Simulation summary

ordered Hf0.25Zr0.75O2 (space group Pm, #6) | r2SCAN | mean bond length at the Hf site for 9-fold coordination 2.267 Å | mean bond length at the Zr site for 9-fold coordination 2.276 Å